First-principles data

Within r2SCAN meta-GGA, rubidium lithium rhodium oxide (Rb2Li2RhO4) [No. 12] is found to have an effective mass of holes at 3° to the a-axis of 2.1 mₑ, a hole eff. mass (b direction) of 2.7 mₑ and a hole effective mass at 3 degrees from the direction perpendicular to the ab plane of 29 mₑ.
Within r2SCAN meta-GGA, Na2Zn(CO3)2 [R-3] is found to have an effective hole mass parallel to the ab plane of 5.0 mₑ and a m_h* along c of 9.8 mₑ.